Calculated properties

r2SCAN meta-GGA predicts that the (010) surface plane of BiInMg (Pnma, No. 62) (thickness t = 10.0 Å) has an E_surf of 0.43 J/m².
optPBE-vdW gives AuNbTa (P4/nmm, No. 129) a calculated band gap of 0.00 eV.
r2SCAN+D3(BJ) gives In substituting for Ti in Rb2Cu2TiS4 (P42/mcm) (1 in 4) (remark: doubtful: the moment doesn't fit the electron count, so bands are partly filled on this k-mesh) a total spin magnetic moment of the cell of 0.856 μ_B and a maximum local spin moment of 0.092 μ_B.
r2SCAN meta-GGA gives the (10-10) surface plane of AlMn2O6 (P-31m, No. 162) (thickness t = 4.1 Å) a work function Φ of 6.04 eV.
HSE06 hybrid DFT predicts that the (10-10) surface plane of Cu2CaGe (P6_3/mmc, No. 194) (thickness t = 3.6 Å) (remark: doubtful) has a near-Fermi-level density of states (DOS, window half-width ≈ 0.2 eV) of 0.249 states/eV per atom.
HSE06 hybrid DFT predicts that YAuIn (P-62m) (remark: doubtful: it includes the strain energy of another functional's geometry) has an E_f of -0.86 eV atom⁻¹.
r2SCAN meta-GGA predicts that a Na_Zr center (18-fold site) in Ru12Zr2Si7 (P-6, No. 174) (1/4 substitution) has a substitution energy of 3.21 eV.
PET-OMAD-S (machine-learned potential) predicts that AlIn2As2Sb (Cm, No. 8) has an E_f of -0.20 eV atom⁻¹.
AM05 predicts that Al4GaPAs4 (Imm2, No. 44) (remark: doubtful: it includes the strain energy of another functional's geometry) has an E_f of -0.42 eV atom⁻¹.
HSE06 hybrid DFT gives HgCd2SSe2 (Cmc2_1, No. 36) an E_f of -0.60 eV atom⁻¹.
rev-vdW-DF2 predicts that PtTaSe5 (Cmcm, No. 63) has a calculated band gap of 0.00 eV.
GFN1-xTB (tight binding) predicts that TiZr3Se12 (Cm, No. 8) (remark: doubtful: it includes the strain energy of another functional's geometry) has an energy relative to the composition-weighted average of ZrSe3 and TiSe3 in their P21/m forms of 3.544 meV per atom.
r2SCAN+D3(BJ) predicts that a Vac_Al^0 center (site 1 of 4) in AlGaP2 (C2, No. 5) (32-atom cell, chemical potentials of the pure elements) has an energy of formation of 5.35 eV.
HSE06 hybrid DFT predicts that the (110) surface plane of RhMg2 (I4/mmm, No. 139) (thickness t = 11.2 Å) has a work function Φ of 4.05 eV.
r2SCAN meta-GGA predicts that Ni3Co2Rh2Ir (Fmmm, No. 69) has a V/N of 12.2 Å³/atom.
PET-OMat-S (machine-learned potential) gives Al8Cu2Co3 (Cmmm, No. 65) an E_f of -0.36 eV atom⁻¹.